When H2O2/HF-mediated oxidation of the Ge-Ge bond of Ge(OH)3-GeH3 (cluster model for Ge) in water (stepwise oxidation mechanism, with 3 additional explicit waters, etchant as a preformed complex at 1 M) is calculated with ωB97M-V/SMD//B3LYP-D4 (remark: this method missed its lab check), the Gibbs energy change ΔG for forming the prereaction complex from the separated reactants at 25 °C is 16.0 kJ/mol, the first-TS Gibbs energy measured from the separated reactants, Ge-O forms, Ge-Ge breaks and 2 H transfers, 25 °C is 77.4 kJ/mol, the G(intermediate) − G(separated reactants) at 25 °C (bond cleaved, no new bond in its place) is 48.1 kJ/mol, the Gibbs energy of the second transition state relative to the separated reactants (Ge-O forms, O-O breaks and 3 H transfers, 25 °C) is 125.8 kJ/mol and the Gibbs free energy of the product complex relative to the separated reactants at 25 °C is -357.1 kJ/mol.
When Ge-N scission by HF2⁻ at an oxidized Ge nitride surface (aqueous, cluster model GeF3-NHGe(OH)3) (3 additional explicit H₂O, etchant at 1 mol L⁻¹, associative reaction path) is calculated with LC-ωPBE-D3(BJ)/SMD//B3LYP-D4 (remark: this method missed its lab check), the Gibbs energy change ΔG for forming the prereaction complex from the separated reactants at 25 °C is 19.5 kJ/mol, the ΔG‡(TS1) vs. separated reactants (Ge–O formation, 25 °C) is 21.4 kJ/mol, the G_rel of the 1st intermediate (adduct, T = 25 °C, referenced to separated reactants) is -19.0 kJ/mol, the ΔG(IM2) relative to isolated reactants (adduct, T = 25 °C) is -16.3 kJ/mol, the free energy of the third transition state (2 hydrogen transfers) relative to the isolated reactants at 25 °C is -17.2 kJ/mol and the Gibbs energy ΔG at 25 °C of the third intermediate (an adduct) referenced to infinitely separated reactants is -27.6 kJ/mol.
We ran PBE0-D3(BJ)/SMD//B3LYP-D4 on hydrolytic cleavage of the gallium–oxygen bond of the Ga2O3 model compound GaCl2(H2O)-OGa(OH)2(H2O) by H3O⁺ in aqueous acid (1 M etchant, +3 explicit H2O, hydrolytic cleavage) (remark: this method missed its lab check; includes the metal's uptake of water; the metal may hold too few waters; forms with a further bridge, which can be much lower, were left out) and found that its Gibbs energy change ΔG for forming the prereaction complex from the separated reactants at 25 °C is -5.9 kJ/mol, its G(TS) − ΣG(isolated reactants) for Ga–O bond cleavage at 25 °C is 21.4 kJ/mol and its Gibbs free energy of the product complex relative to the separated reactants at 25 °C is 4.4 kJ/mol.
We ran LC-ωPBE-D3(BJ)/SMD//B3LYP-D4 on the oxidation of the Si–Ge bond in the SiGe cluster model SiH2(GeH3)-GeH3 by HOCl in aqueous solution (3 additional explicit water molecules, 1 M etchant, single-step oxidation) (remark: this method missed its lab check) and found that its Gibbs energy change ΔG for forming the prereaction complex from the separated reactants at 25 °C is 24.5 kJ/mol, its Gibbs energy of the transition state relative to the separated reactants (Si-O forms, Ge-O forms, Si-Ge breaks, O-Cl breaks and H transfer, 25 °C) is 122.9 kJ/mol and its Gibbs free energy of the product complex relative to the separated reactants at 25 °C is -343.7 kJ/mol.
We ran ωB97M-V/SMD//B3LYP-D4 on the aqueous cleavage of the Ge-O bond of Ge(GeH3)3-OH (a cluster model of germanium) by acid hydrolysis with H3O⁺ (3 additional explicit H₂O, etchant at 1 mol L⁻¹, associative reaction path) (remark: this method missed its lab check) and found that its Gibbs energy change ΔG for forming the prereaction complex from the separated reactants at 25 °C is 15.2 kJ/mol, its relative Gibbs energy of TS1 (Ge-O bond forming and H transfer, 25 °C, separated reactants taken as zero) is 29.3 kJ/mol, its G_rel of the intermediate (adduct, 25 °C, separated reactants as reference) is 12.1 kJ/mol and its Gibbs free energy of the product complex relative to the separated reactants at 25 °C is 12.9 kJ/mol.
When the aqueous cleavage of the Si-Ge bond of Si(GeH3)(OH)2-GeH3 (a cluster model of SiGe) by OH⁻ (2 further explicit waters, etchant at 1 mol/L, associative path) is calculated with ωB97M-V/SMD//B3LYP-D4 (remark: this method missed its lab check), the Gibbs energy change ΔG for forming the prereaction complex from the separated reactants at 25 °C is -24.0 kJ/mol, the ΔG‡(TS1) vs. separated reactants (Si–O formation, 25 °C) is 27.9 kJ/mol, the G_rel of the 1st intermediate (adduct, T = 25 °C, referenced to separated reactants) is -12.4 kJ/mol, the relative Gibbs energy ΔG of INT2 (bond cleaved, incoming group bound to the central atom, 25 °C, separated reactants as zero) is -51.7 kJ/mol, the G(TS3, H transfer) − G(isolated reactants) at 25 °C is -38.1 kJ/mol and the Gibbs free energy of the product complex relative to the separated reactants at 25 °C is -121.6 kJ/mol.
When the aqueous cleavage of the Si-N bond of SiF3-NHBH2 (a cluster model of SiBN) by water (3 further explicit waters, in pure water, associative path) is calculated with r²SCAN-D4/SMD//B3LYP-D4 (remark: this method missed its lab check), the Gibbs energy change ΔG for forming the prereaction complex from the separated reactants at 25 °C is 20.0 kJ/mol, the G_rel of the 1st intermediate (adduct, T = 25 °C, referenced to separated reactants) is -2.3 kJ/mol, the Gibbs energy ΔG at 25 °C of transition state 2 (3 hydrogen transfers) referenced to infinitely separated reactants is 38.9 kJ/mol, the ΔG(IM2) relative to isolated reactants (adduct, T = 25 °C) is 11.7 kJ/mol and the Gibbs free energy of the product complex relative to the separated reactants at 25 °C is -37.1 kJ/mol.
We ran r²SCAN-D4/SMD//B3LYP-D4 on the Si-Si bond oxidation of SiH(OSiH3)(SiH3)-SiH3 (cluster model of silicon's native oxide) by H2O2 with NH3 in aqueous solution (stepwise oxidation mechanism, with 3 additional explicit waters, etchant as a preformed complex at 1 M) (remark: this method missed its lab check) and found that its Gibbs energy change ΔG for forming the prereaction complex from the separated reactants at 25 °C is 31.8 kJ/mol, its G_rel of the intermediate (adduct, 25 °C, separated reactants as reference) is 25.2 kJ/mol, its ΔG(TS2) vs. separated reactants (Si–O formation, Si–Si and O–O scission, H transfer, 25 °C) is 11.0 kJ/mol and its Gibbs free energy of the product complex relative to the separated reactants at 25 °C is -501.1 kJ/mol.
We ran LC-ωPBE-D3(BJ)/SMD//B3LYP-D4 on the aqueous cleavage of the Ti-O bond of Ti(OH)3-OTi(OH)3 (a cluster model of TiO2) by HF (2 further explicit waters, etchant at 1 mol/L, a path on which the metal first binds the new group) (remark: this method missed its lab check; includes the metal's uptake of water; the metal may hold too few waters; forms with a further bridge, which can be much lower, were left out) and found that its Gibbs energy change ΔG for forming the prereaction complex from the separated reactants at 25 °C is 5.8 kJ/mol, its ΔG‡(TS1) vs. separated reactants (Ti–F formation, 25 °C) is 24.4 kJ/mol, its G(intermediate) − G(separated reactants) at 25 °C (bond intact, new non-aqua ligand on the metal) is -28.6 kJ/mol, its ΔG‡(TS2) with respect to the separated reactants for Ti–O bond scission at 25 °C is 17.5 kJ/mol and its Gibbs free energy of the product complex relative to the separated reactants at 25 °C is 0.5 kJ/mol.
We ran r²SCAN-D4/SMD//B3LYP-D4 on the wet-etch step in which aqueous HF2⁻ breaks the Sn-O bond of the SnO2 cluster model Sn(OH)2F-OSn(OH)3 (3 additional explicit water molecules, 1 M etchant, pathway in which the metal first binds the incoming group) (remark: this method missed its lab check; includes the metal's uptake of water; the metal may hold too few waters; forms with a further bridge, which can be much lower, were left out) and found that its Gibbs energy change ΔG for forming the prereaction complex from the separated reactants at 25 °C is -114.6 kJ/mol, its relative Gibbs energy of TS1 (Sn-F bond forming and H transfer, 25 °C, separated reactants taken as zero) is -99.6 kJ/mol, its ΔG for forming the first intermediate, with the bond unbroken and a new non-water ligand on the metal, from the separate reactants at 25 °C is -150.3 kJ/mol, its G_rel of the second TS (H transfer and Sn–F bond formation, 25 °C, zero at the isolated reactants) is -103.8 kJ/mol, its ΔG(IM2) relative to isolated reactants (bond unbroken, new metal-bound group other than H₂O, T = 25 °C) is -185.6 kJ/mol and its Gibbs energy of the third transition state relative to the separated reactants (Sn-O forms and Sn-O breaks, 25 °C) is -105.7 kJ/mol.
We ran r²SCAN-D4/SMD//B3LYP-D4 on Al–N bond cleavage in AlF2(H2O)-NHAl(OH)2(H2O) (a cluster model of AlN) by F⁻ in aqueous solution (3 additional explicit water molecules, 1 M etchant, pathway in which the metal first binds the incoming group) (remark: this method missed its lab check; includes the metal's uptake of water; the metal may hold too few waters; forms with a further bridge, which can be much lower, were left out) and found that its Gibbs energy change ΔG for forming the prereaction complex from the separated reactants at 25 °C is -23.6 kJ/mol, its free energy of TS1 with respect to the isolated reactants at 25 °C (Al–F formation with 2 H transfers) is 3.4 kJ/mol, its G(intermediate) − G(separated reactants) at 25 °C (bond intact, new non-aqua ligand on the metal) is -44.1 kJ/mol, its ΔG‡(TS2) with respect to the separated reactants for Al–N bond scission at 25 °C is 3.7 kJ/mol and its Gibbs free energy of the product complex relative to the separated reactants at 25 °C is -78.5 kJ/mol.
We ran ωB97M-V/C-PCM//B3LYP-D4 on the aqueous acid hydrolysis with H3O⁺ of the Ti–O bond of Ti(OSiH3)2(OH)–OSiH3 (cluster model of Ti silicate) (1 M etchant, +3 explicit H2O, hydrolytic cleavage) (remark: this method missed its lab check; includes the metal's uptake of water; the metal may hold too few waters; forms with a further bridge, which can be much lower, were left out) and found that its Gibbs energy change ΔG for forming the prereaction complex from the separated reactants at 25 °C is -7.7 kJ/mol, its G(TS) − ΣG(isolated reactants) for Ti–O bond cleavage at 25 °C is 53.8 kJ/mol and its Gibbs free energy of the product complex relative to the separated reactants at 25 °C is 26.7 kJ/mol.
When HF attack in aqueous solution that breaks the Si–Si bond of the silicon model compound Si(OH)3-Si(OH)3 (3 additional explicit H₂O, etchant at 1 mol L⁻¹, associative reaction path) is calculated with LC-ωPBE-D3(BJ)/SMD//B3LYP-D4 (remark: this method missed its lab check), the Gibbs energy change ΔG for forming the prereaction complex from the separated reactants at 25 °C is 21.7 kJ/mol, the ΔG‡(TS1) vs. separated reactants (Si–F formation, 25 °C) is 54.8 kJ/mol, the G_rel of the 1st intermediate (adduct, T = 25 °C, referenced to separated reactants) is 41.8 kJ/mol, the ΔG(TS2, Si–Si cleavage) vs. separated reactants at 25 °C is 101.2 kJ/mol, the relative Gibbs energy ΔG of INT2 (bond cleaved, incoming group bound to the central atom, 25 °C, separated reactants as zero) is 75.2 kJ/mol and the free energy of the third transition state (2 hydrogen transfers) relative to the isolated reactants at 25 °C is 77.2 kJ/mol.
When the aqueous cleavage of the Ge-O bond of Ge(GeH3)(OH)2-OGeH3 (a cluster model of germanium's native oxide) by water (associative pathway in pure water, 3 extra explicit H2O) is calculated with PBE0-D3(BJ)/SMD//B3LYP-D4 (remark: this method missed its lab check), the Gibbs energy change ΔG for forming the prereaction complex from the separated reactants at 25 °C is 12.5 kJ/mol, the free energy of TS1 with respect to the isolated reactants at 25 °C (Ge–O formation with 2 H transfers) is 85.8 kJ/mol, the G_rel of the intermediate (adduct, 25 °C, separated reactants as reference) is 43.7 kJ/mol and the Gibbs free energy of the product complex relative to the separated reactants at 25 °C is 17.5 kJ/mol.
We ran r²SCAN-D4/SMD//B3LYP-D4 on the aqueous cleavage of the Si-C bond of Si(OH)3-CH2Si(OH)3 (a cluster model of SiC or SiCO) by HF (3 further explicit waters, etchant at 1 mol/L, associative path) (remark: this method missed its lab check) and found that its Gibbs energy change ΔG for forming the prereaction complex from the separated reactants at 25 °C is 9.8 kJ/mol, its relative Gibbs energy of TS1 (Si-F bond forming and H transfer, 25 °C, separated reactants taken as zero) is 62.8 kJ/mol, its G_rel of the intermediate (adduct, 25 °C, separated reactants as reference) is 49.3 kJ/mol, its ΔG(TS2) vs. separated reactants (Si–C scission, 3 H transfers, 25 °C) is 134.1 kJ/mol and its Gibbs free energy of the product complex relative to the separated reactants at 25 °C is -95.2 kJ/mol.
We ran PBE0-D3(BJ)/SMD//B3LYP-D4 on the aqueous oxidation of the Si-Si bond of SiH(SiH3)F-SiH3 (a silicon cluster model) by peracetic acid with HF (stepwise oxidation mechanism, with 3 additional explicit waters, etchant as a preformed complex at 1 M) (remark: this method missed its lab check) and found that its Gibbs energy change ΔG for forming the prereaction complex from the separated reactants at 25 °C is 28.7 kJ/mol, its G_rel of the intermediate (adduct, 25 °C, separated reactants as reference) is 37.5 kJ/mol, its ΔG‡ of TS2 measured from the separated reactants at 25 °C (Si–O formation with Si–Si and O–O scission and 3 H transfers) is 67.5 kJ/mol and its Gibbs free energy of the product complex relative to the separated reactants at 25 °C is -486.1 kJ/mol.
We ran PBE0-D3(BJ)/SMD//B3LYP-D4 on hydrolysis of Si(OH)3–NHSi(CH3)3 (a cluster mimicking SiCN) at the Si–N bond promoted by H3PO4(aq) (3 additional explicit H₂O, etchant at 1 mol L⁻¹, associative reaction path) (remark: this method missed its lab check) and found that its Gibbs energy change ΔG for forming the prereaction complex from the separated reactants at 25 °C is -14.3 kJ/mol, its ΔG‡(TS1) vs. separated reactants (Si–O formation, 25 °C) is 27.8 kJ/mol, its G_rel of the 1st intermediate (adduct, T = 25 °C, referenced to separated reactants) is 21.2 kJ/mol, its ΔG(IM2) relative to isolated reactants (adduct, T = 25 °C) is 14.8 kJ/mol, its free energy at 25 °C of the third activated complex (cleavage of the Si-N bond) with the separated reactants taken as zero is 29.5 kJ/mol and its Gibbs free energy of the product complex relative to the separated reactants at 25 °C is -67.3 kJ/mol.
When the aqueous cleavage of the Sn-O bond of SnF3-OSi(OH)3 (a cluster model of a silicate of Sn) by H2O2 (keeping its O-O bond) (3 further explicit waters, etchant at 1 mol/L, a path on which the metal first binds the new group) is calculated with LC-ωPBE-D3(BJ)/SMD//B3LYP-D4 (remark: this method missed its lab check; includes the metal's uptake of water; the metal may hold too few waters; forms with a further bridge, which can be much lower, were left out), the Gibbs energy change ΔG for forming the prereaction complex from the separated reactants at 25 °C is -105.1 kJ/mol, the ΔG‡(TS1) vs. separated reactants (Sn–O formation, 25 °C) is -56.4 kJ/mol, the ΔG for forming the first intermediate, with the bond unbroken and a new non-water ligand on the metal, from the separate reactants at 25 °C is -99.5 kJ/mol, the Gibbs energy ΔG at 25 °C of transition state 2 (2 hydrogen transfers) referenced to infinitely separated reactants is -82.9 kJ/mol, the ΔG(IM2) relative to isolated reactants (bond unbroken, new metal-bound group other than H₂O, T = 25 °C) is -87.9 kJ/mol and the free energy at 25 °C of the third activated complex (cleavage of the Sn-O bond) with the separated reactants taken as zero is -34.2 kJ/mol.
We ran ωB97M-V/C-PCM//B3LYP-D4 on the hydrolysis of the Ge-Ge bond in Ge(GeH3)(OH)F-GeH3 (a cluster model of germanium) in aqueous solution (associative pathway in pure water, 3 extra explicit H2O) (remark: this method missed its lab check) and found that its Gibbs energy change ΔG for forming the prereaction complex from the separated reactants at 25 °C is 19.2 kJ/mol, its G_rel of the 1st intermediate (adduct, T = 25 °C, referenced to separated reactants) is 75.8 kJ/mol, its ΔG(TS2, Ge–Ge cleavage) vs. separated reactants at 25 °C is 144.3 kJ/mol, its relative Gibbs energy ΔG of INT2 (bond cleaved, incoming group bound to the central atom, 25 °C, separated reactants as zero) is 144.5 kJ/mol and its Gibbs free energy of the product complex relative to the separated reactants at 25 °C is 7.7 kJ/mol.
We ran ωB97M-V/C-PCM//B3LYP-D4 on the wet-etch step in which aqueous HF2⁻ breaks the Al-N bond of the AlN cluster model Al(OH)F(H2O)-NHAl(OH)2(H2O) (3 additional explicit water molecules, 1 M etchant, pathway in which the metal first binds the incoming group) (remark: this method missed its lab check; includes the metal's uptake of water; the metal may hold too few waters; forms with a further bridge, which can be much lower, were left out) and found that its Gibbs energy change ΔG for forming the prereaction complex from the separated reactants at 25 °C is -35.0 kJ/mol, its relative Gibbs energy of TS1 (Al-F bond forming and H transfer, 25 °C, separated reactants taken as zero) is 13.0 kJ/mol, its ΔG for forming the first intermediate, with the bond unbroken and a new non-water ligand on the metal, from the separate reactants at 25 °C is -56.1 kJ/mol, its ΔG‡(TS2) with respect to the separated reactants for Al–F bond formation at 25 °C is -26.5 kJ/mol, its ΔG(IM2) relative to isolated reactants (bond unbroken, new metal-bound group other than H₂O, T = 25 °C) is -78.5 kJ/mol and its Gibbs free energy of the product complex relative to the separated reactants at 25 °C is -107.7 kJ/mol.
We ran LC-ωPBE-D3(BJ)/SMD//B3LYP-D4 on the oxidation of the Si–Ge bond in the SiGe cluster model SiH2(GeH3)-GeH3 by Br2 in aqueous solution (3 additional explicit water molecules, 1 M etchant, single-step oxidation) (remark: this method missed its lab check) and found that its Gibbs energy change ΔG for forming the prereaction complex from the separated reactants at 25 °C is 43.0 kJ/mol, its Gibbs energy of the transition state relative to the separated reactants (Si-O forms, Ge-Br forms, Si-Ge breaks, Br-Br breaks and H transfer, 25 °C) is 116.9 kJ/mol and its Gibbs free energy of the product complex relative to the separated reactants at 25 °C is -246.1 kJ/mol.
When In-N bond breaking by H3PO4(aq) in InN modeled as an InF2(H2O)-NHIn(OH)2(H2O) cluster (3 additional explicit water molecules, 1 M etchant, pathway in which the metal first binds the incoming group) is calculated with ωB97M-V/C-PCM//B3LYP-D4 (remark: this method missed its lab check; includes the metal's uptake of water; the metal may hold too few waters; forms with a further bridge, which can be much lower, were left out), the Gibbs energy change ΔG for forming the prereaction complex from the separated reactants at 25 °C is -109.5 kJ/mol, the ΔG‡(TS1) vs. separated reactants (In–O formation, 25 °C) is -86.9 kJ/mol, the G(intermediate) − G(separated reactants) at 25 °C (bond intact, new non-aqua ligand on the metal) is -127.2 kJ/mol, the ΔG(TS2, In–N cleavage + H transfer) vs. separated reactants at 25 °C is -35.2 kJ/mol and the Gibbs free energy of the product complex relative to the separated reactants at 25 °C is -146.9 kJ/mol.
When the aqueous oxidation of the Ge-Ge bond of Ge(OH)3-GeH3 (a cluster model of germanium) by ClO⁻ (3 further explicit waters, etchant at 1 mol/L, one-step oxidation) is calculated with r²SCAN-D4/SMD//B3LYP-D4 (remark: this method missed its lab check), the Gibbs energy change ΔG for forming the prereaction complex from the separated reactants at 25 °C is 18.5 kJ/mol, the Gibbs energy of the transition state relative to the separated reactants (2 Ge-O bonds form, Ge-Ge breaks and O-Cl breaks, 25 °C) is 36.9 kJ/mol and the Gibbs free energy of the product complex relative to the separated reactants at 25 °C is -333.6 kJ/mol.
When Ge-Si bond breaking by HF(aq) in SiGe modeled as a GeH2(SiH3)-SiH3 cluster (no additional explicit waters, 1 M etchant, direct pathway without adduct formation) is calculated with DLPNO-CCSD(T)/CBS//B3LYP-D4 plus ωB97M-V/SMD solvation (remark: this method missed its lab check), the Gibbs energy change ΔG for forming the prereaction complex from the separated reactants at 25 °C is 23.0 kJ/mol, the ΔG_TS vs. isolated reactants (Ge–F formation + Ge–Si scission + H transfer, T = 25 °C) is 210.1 kJ/mol and the Gibbs free energy of the product complex relative to the separated reactants at 25 °C is 2.8 kJ/mol.
We ran PBE0-D3(BJ)/SMD//B3LYP-D4 on the aqueous cleavage of the Si-Si bond of Si(OH)F-Si on an edge of a ten-atom cage cut from silicon and capped with H, as on a (100) face (a cluster model of silicon) by HF2⁻ with NH4⁺ (3 further explicit waters, etchant at 1 mol/L, its parts already together, associative path) (remark: this method missed its lab check) and found that its Gibbs energy change ΔG for forming the prereaction complex from the separated reactants at 25 °C is 10.3 kJ/mol, its free energy of TS1 with respect to the isolated reactants at 25 °C (Si–F formation with 2 H transfers) is 40.9 kJ/mol, its G_rel of the 1st intermediate (adduct, T = 25 °C, referenced to separated reactants) is 18.5 kJ/mol, its ΔG(TS2, Si–Si cleavage) vs. separated reactants at 25 °C is 47.1 kJ/mol, its relative Gibbs energy ΔG of INT2 (bond cleaved, incoming group bound to the central atom, 25 °C, separated reactants as zero) is 35.7 kJ/mol and its Gibbs free energy of the product complex relative to the separated reactants at 25 °C is -77.3 kJ/mol.
When the aqueous cleavage of the Ge-O bond of Ge(GeH3)(OH)2-OGeH3 (a cluster model of germanium's native oxide) by F⁻ (3 further explicit waters, etchant at 1 mol/L, associative path) is calculated with LC-ωPBE-D3(BJ)/SMD//B3LYP-D4 (remark: this method missed its lab check), the Gibbs energy change ΔG for forming the prereaction complex from the separated reactants at 25 °C is 32.4 kJ/mol, the ΔG‡(TS1) vs. separated reactants (Ge–F formation, 25 °C) is 50.7 kJ/mol, the G_rel of the intermediate (adduct, 25 °C, separated reactants as reference) is 38.8 kJ/mol, the ΔG‡(TS2) with respect to the separated reactants for Ge–O bond scission at 25 °C is 83.6 kJ/mol and the Gibbs free energy of the product complex relative to the separated reactants at 25 °C is 43.0 kJ/mol.
When the SiF3-N(SiH3)2 + H2O reaction in aqueous solution (Si–N cleavage, silicon nitride cluster model) (1 additional explicit water molecule(s), neat water, associative pathway) is calculated with r²SCAN-D4/SMD//B3LYP-D4 (remark: this method missed its lab check), the Gibbs energy change ΔG for forming the prereaction complex from the separated reactants at 25 °C is 23.1 kJ/mol, the G_rel of the 1st intermediate (adduct, T = 25 °C, referenced to separated reactants) is 13.3 kJ/mol, the Gibbs energy ΔG at 25 °C of transition state 2 (2 hydrogen transfers) referenced to infinitely separated reactants is 52.0 kJ/mol, the ΔG(IM2) relative to isolated reactants (adduct, T = 25 °C) is -0.8 kJ/mol, the free energy at 25 °C of the third activated complex (cleavage of the Si-N bond) with the separated reactants taken as zero is 4.4 kJ/mol and the Gibbs free energy of the product complex relative to the separated reactants at 25 °C is -17.8 kJ/mol.
We ran ωB97M-V/SMD//B3LYP-D4 on the aqueous-phase hydrolysis of the In-P linkage by water in the In(OH)2(H2O)-PH2 cluster representing InP (pure-water hydrolysis, 3 explicit water molecules added) (remark: this method missed its lab check; includes the metal's uptake of water; the metal may hold too few waters) and found that its Gibbs energy change ΔG for forming the prereaction complex from the separated reactants at 25 °C is -8.3 kJ/mol and its Gibbs free energy of the product complex relative to the separated reactants at 25 °C is 22.6 kJ/mol.
We ran LC-ωPBE-D3(BJ)/SMD//B3LYP-D4 on OH⁻-induced Ge-H bond rupture in the GeH2(GeH3)-H germanium cluster, with N(CH3)4⁺, in water (adduct-free direct pathway, 1 M etchant as a preformed complex, 3 added explicit waters) (remark: this method missed its lab check) and found that its Gibbs energy change ΔG for forming the prereaction complex from the separated reactants at 25 °C is 22.8 kJ/mol, its ΔG(INT) relative to isolated reactants (bond cleaved, new group on central atom, T = 25 °C) is 114.5 kJ/mol and its Gibbs free energy of the product complex relative to the separated reactants at 25 °C is 15.8 kJ/mol.
We ran ωB97M-V/SMD//B3LYP-D4 on the aqueous oxidation of the Si-Si bond of SiH2(NH2)-SiH3 (a cluster model of silicon-rich nitride) by HO2⁻ (multistep oxidation in 1 M etchant with 3 extra explicit solvent waters) (remark: this method missed its lab check) and found that its Gibbs energy change ΔG for forming the prereaction complex from the separated reactants at 25 °C is 15.7 kJ/mol, its ΔG‡(TS1) vs. separated reactants (Si–O formation, 25 °C) is 30.0 kJ/mol, its Gibbs free energy of the first intermediate (bond intact) relative to the separated reactants at 25 °C is 19.4 kJ/mol, its relative Gibbs free energy of transition state 2 vs. separated reactants, Si–O bond forming and Si–O bond breaking, at 25 °C is 39.0 kJ/mol, its ΔG(IM2) relative to isolated reactants (adduct, T = 25 °C) is 6.9 kJ/mol and its Gibbs energy of the third transition state relative to the separated reactants (Si-O forms, Si-Si breaks and O-O breaks, 25 °C) is 36.4 kJ/mol.
When the aqueous cleavage of the Si-Si bond of Si(OH)3-SiH2BH3⁻ (a cluster model of boron-doped silicon) by OH⁻ (3 further explicit waters, etchant at 1 mol/L, associative path) is calculated with ωB97M-V/C-PCM//B3LYP-D4 (remark: this method missed its lab check; continuum solvation is poor at so high a charge), the Gibbs energy change ΔG for forming the prereaction complex from the separated reactants at 25 °C is -3.0 kJ/mol, the ΔG‡(TS1) vs. separated reactants (Si–O formation, 25 °C) is 48.5 kJ/mol, the G_rel of the intermediate (adduct, 25 °C, separated reactants as reference) is 40.5 kJ/mol, the free energy of the second transition state (Si–Si bond breaking with hydrogen transfer) with respect to the isolated reactants at 25 °C is 71.3 kJ/mol and the Gibbs free energy of the product complex relative to the separated reactants at 25 °C is -122.9 kJ/mol.
When the aqueous cleavage of the Ga-O bond of Ga(OH)2(H2O)-OSn(OH)3 (a cluster model of an oxide of In, Ga, Zn or Sn, such as IGZO or ITO) by water (pure-water hydrolysis, 3 explicit water molecules added) is calculated with r²SCAN-D4/SMD//B3LYP-D4 (remark: this method missed its lab check; includes the metal's uptake of water; the metal may hold too few waters; forms with a further bridge, which can be much lower, were left out), the Gibbs energy change ΔG for forming the prereaction complex from the separated reactants at 25 °C is -84.4 kJ/mol, the G(TS) − ΣG(isolated reactants) for Ga–O bond cleavage at 25 °C is -51.8 kJ/mol and the Gibbs free energy of the product complex relative to the separated reactants at 25 °C is -69.4 kJ/mol.